Calculated properties

We ran r²SCAN+D3(BJ) on AlCdClS2 in #10 (at 1.5 GPa) and found that its mean electron effective mass is 0.30 electron masses.
We ran PBEsol on C5Si3Zr2 in #156 (remark: doubtful) and found that its mean electron effective mass is 1.76 electron masses.
We ran PBEsol on cubic PbHfO3 in Pm-3m and found that its mean electron effective mass is 0.26 electron masses.
When ordered CGe0.6Si0.4 in #8 is calculated with PBE, the mean electron effective mass is 0.33 electron masses.
We ran r²SCAN on BiCl2LiS in #63 and found that its mean electron effective mass is 0.41 electron masses.
We ran LDA on MgO4Sn3 in #160 (remark: doubtful) and found that its mean electron effective mass is 0.81 electron masses.
When MgMnSeTe in #25 is calculated with LDA, the mean electron effective mass is 0.51 electron masses.
We ran r²SCAN+rVV10 on HfO6Zr2 in #5 (+1.2% uniaxial strain along [100]) and found that its mean electron effective mass is 0.62 electron masses.
We ran LDA on F6HfZn in #225 and found that its mean electron effective mass is 0.55 electron masses.
When ordered Hf0.25Zr0.75O2 in #47 (on the lattice of HfTi3O8) is calculated with PW91 (remark: doubtful), the mean electron effective mass is 0.69 electron masses.
We ran mBJ on ScInN2 in P4/mmm (remark: doubtful) and found that its mean electron effective mass is 0.50 electron masses.
We ran PBEsol on AlInO3 in #161 and found that its mean electron effective mass is 0.27 electron masses.
When ordered Ga0.5Al0.5BN2 in #187 is calculated with PBE+D3(BJ), the mean electron effective mass is 0.76 electron masses.
We ran PBEsol on Cs3BrI2 in P4/mmm (+1% biaxial strain in the (001) plane) and found that its mean electron effective mass is 0.28 electron masses.
We ran PBE on InGaAl4N6 in Cm (-3% biaxial strain in the (010) plane) and found that its mean electron effective mass is 0.26 electron masses.
We ran PBE on ordered PbHf0.5Zr0.5O3 in #160 (-0.5% uniaxial strain along [11-20]) (remark: doubtful) and found that its mean electron effective mass is 0.33 electron masses.
We ran PBE on AlAsBSb in #160 and found that its mean electron effective mass is 0.34 electron masses.
When cubic pyrochlore Ge2O7Y2 (+2.4% uniaxial strain along [111]) is calculated with LAK, the mean electron effective mass is 0.34 electron masses.
When baddeleyite-type HfO2 is calculated with PBEsol, the mean electron effective mass is 1.29 electron masses.
We ran PBEsol on AlAs3Ba3 in #64 (+4.5% biaxial strain in the (001) plane, other dimensions held) and found that its mean electron effective mass is 0.68 electron masses.
When ilmenite-type MgO3Sn is calculated with PBEsol, the mean electron effective mass is 0.29 electron masses.
When ordered ZnSi0.5Ge0.5N2 in #7 (+2% biaxial strain in the (001) plane) is calculated with PBEsol, the mean electron effective mass is 0.24 electron masses.
We ran PBEsol on Hf2N2O in #15 and found that its mean electron effective mass is 0.69 electron masses.
We ran PBE on ordered InGa0.5Al0.5O3 in #146 (+2.25% uniaxial strain along [0001], other dimensions held) and found that its mean electron effective mass is 0.20 electron masses.